Computed values

compound & symmetry & system & theory & remark & result \\
\hline
zinc titanium nitride (ZnTi$_{6}$N$_{4}$) & Cmcm, #63 & - & r²SCAN & - & bulk modulus 215 GPa \\
Cu$_{2}$HgSnSe$_{3}$S & Cm, #8 & - & Boltzmann equation in r²SCAN+rVV10 & - & mean width of the phonons, as a share of their frequency, in r2SCAN with dispersion forces at 300 K 5.1 % \\
CuCd2InSe4 & I-42m & (102) surface & r²SCAN & - & surface energy 0.41 J/m2 \\
SrSn3Se4 & Pm-3m & - & r²SCAN+rVV10 & - & net moment 0.00 μB/atom \\
zirconium titanium antimonide (ZrTi$_{2}$Sb) & P4$_{2}$/mmc, #131 & - & r²SCAN & - & volume 19.4 Å³/atom \\
barium niobium oxide (Ba$_{5}$Nb$_{3}$O$_{13}$) & P6$_{3}$/m, #176 & - & r²SCAN & - & net moment 0.00 μB/atom \\
wurtzite-stannite Cu$_{2}$MnGeS$_{4}$ & - & - & r²SCAN & - & bulk modulus 77 GPa \\
Li$_{7}$SbO$_{6}$ & R3, #146 & - & r²SCANh & without LO-TO splitting & top optical phonon 715 cm-1 \\